First-principles data

When interstitial H at the coincidence interface of tetragonal MoSi2(110) with O-terminated α-quartz SiO2(0001) (area per solute 1.59 nm², supercell with 9:7 surface cells, rotation angle 19°, in-plane strains in SiO2 of 4.4% and 4%) is calculated with RPBE (remark: the same calculation in r2SCAN missed its lab check; an idealized interface, with no sites tried inside the SiO2; the partner has distorted; the conductor would break within itself first; the fracture surfaces are metastable; the bare oxygen-rich face may have a lower form), the Rice-Wang change in the work of separation per solute atom (negative if embrittling) (solute on the MoSi2 fracture surface) is -0.09 eV.
We ran RPBE on Mo_Cu at the (211) twin boundary in θ-CuAl2 (A = 0.74 nm² per solute) (remark: not checked against measurements; may depend strongly on the coverage) and found that its Rice-Wang change in the work of separation per solute atom (negative if embrittling) (solute left where the cleavage finds it) is 0.30 eV.
We ran r²SCAN on Al substituting for Si at the coincidence interface of tetragonal MoSi2(110) with Si-terminated 3C-SiC(111) (one solute atom per 0.71 nm², matched at 4:9 surface cells, rotated by 0.1°, SiC strained by -2% and -2.3%) (remark: this method missed its lab check; an idealized interface, with no sites tried inside the SiC) and found that its Rice-Wang change in the work of separation per solute atom (negative if embrittling) (solute on the MoSi2 fracture surface) is -0.20 eV and its change in the work of separation per area (solute on the MoSi2 fracture surface) is -0.05 J/m².
When tungsten at the coincidence-lattice interface of copper (111) with the nitrogen-terminated (0001) face of WC-type TaN (area per solute 0.66 nm², supercell with 4:3 surface cells, rotation angle 30°, in-plane strains in TaN of -0.6% and -0.6%) is calculated with r²SCAN (remark: this method missed its lab check; an idealized interface, with no sites tried inside the TaN; the two sides sheared, so it depends on the coverage; the fracture surfaces are metastable), the Rice-Wang change in the work of separation per solute atom (negative if embrittling) (solute on the Cu fracture surface) is 2.34 eV and the change in the work of separation per area (solute on the Cu fracture surface) is 0.56 J/m².